## Na2ZnSn2S6 in Fdd2, No. 43
HSE06, corrected for spin-orbit coupling results
calculated energy band gap: 2.86 eV
experimental value: band gap = 2.71 eV (orthorhombic)